SiO2 on Si(001) (model 3), Si atom (bonded to 1 N at 1.82 Å and 3 Si at 2.37 to 2.42 Å; bonded to the added N; 2.0 Å into the Si from the interface) at a Si dangling bond (backed by three Si, a centre of the Pb family) with N in place of the Si (charge 0; 1.1 Å into the Si from the interface) in a stack | r²SCAN ΔSCF on HSE06 geometries (remark: atoms' shifts narrowly missed their lab check; one small model of the interface; the frozen core made Si's shifts 12% too large in test molecules) | E_B(Si 2p, with defect) − E_B(Si 2p, same atom without defect) 0.97 eV